{"formula": "amorphous SiO2 after drying, with exposed, strained Si and a free OH coverage of 1.4 per nm²", "case": "MoO2Cl2 adsorbed on a full inhibitor layer of butanethiol (bound by BuSH → C4H9S* + H*; 0.7 per nm²), 1.45 nm² cell", "xc": "ωB97M-V//r2SCAN+rVV10", "remark": "not checked against measurements; one patch of a glass that a learned potential made; the slab has a lower form", "ΔE_ads for the molecularly adsorbed state (negative = stable) [eV]": -0.74}